DFT-LDA run on AsBrTe in #12, lattice parameters set to TeAsI values finished: mean electron effective mass = 0.27 m_e